Computed values

[LAK ΔSCF on r²SCAN geometries] a-InGaZnO4, metal with a share of the trapped electrons at interstitial H (charge -1; with two electrons trapped on metals) (remark: not checked against measurements; a learned potential made the glass; some sites may ionize in a larger cell; some sites include a lasting rearrangement of the glass; most sites are probably less stable than at charge +1): scatter (1σ) of the core-level Ga 2p binding-energy shift (over 18 sites where that is Ga) = 0.25 eV